Calculated properties

LiCaLuMgS4 (P2/m, No. 10)
functional: DFT (PBEsol)
shear modulus: 40 GPa
Young's modulus: 98 GPa

Ga2HfTeSe3 (P3m1, No. 156)
functional: r²SCAN+rVV10
shear modulus: 18 GPa
Young's modulus: 45 GPa

Sc3TiRh4SbTe3 (P-43m, No. 215)
functional: r²SCAN+rVV10
shear modulus: 57 GPa
Young's modulus: 150 GPa

TaRu4Al3 (P4/mmm, No. 123)
functional: r2SCAN meta-GGA
shear modulus: 126 GPa
Young's modulus: 320 GPa

CdSeS (P213, No. 198)
functional: r²SCAN+rVV10
shear modulus: 25 GPa
Young's modulus: 66 GPa

CuZn4S4Cl (P213)
functional: r2SCAN meta-GGA
shear modulus: 25 GPa
Young's modulus: 68 GPa

Cd5Ga6O14 (Cmc21)
functional: r2SCAN meta-GGA
shear modulus: 35 GPa
Young's modulus: 94 GPa

Ag2BeO4 (P4/nmm, No. 129)
functional: r²SCAN+rVV10
shear modulus: 46 GPa
Young's modulus: 122 GPa